Q: What does DFT (PBEsol) give for Hg2 I4 Rb2 Sn1 (No. 139)?
A: The modulus of rigidity (Hill average) is 7.21 GPa, the Young's modulus E in the Hill approximation is 18.85 GPa, the C11 is 25.69 GPa, the C12 is 13.90 GPa, the C13 is 9.66 GPa and the C33 is 29.17 GPa.

Q: What does PET-OMat-S (machine-learned potential) give for a neutral Si vacancy defect (Vac_Si) in Co1 Pd1 Si1 (No. 129) (24-atom cell, from the pure elements)?
A: The formation energy is 3.17 eV.